{"compound": "InGaZnO₄ in a low-density amorphous state at 4.75 g/cm³", "system": "In atom (bonded to 5 O; to 6 O without the defect; 2.65 Å from the defect) at an O vacancy holding one H (charge -1; as H on metal; the missing O was bonded to 2 In and 1 Ga; nearest metals Ga at 1.7 Å, In at 2.6 Å, Ga at 3.2 Å, Zn at 3.3 Å and In at 3.5 Å)", "method": "r2SCAN", "remark": "such values missed their lab check, which had only other elements; a learned potential made the glass; it may ionize in a larger cell; metals trap two of the electrons, and in HSE06 such forms are almost never as stable as charge +1", "quadrupole coupling C_Q of ¹¹⁵In [MHz]": 342, "field-gradient asymmetry η": 0.36}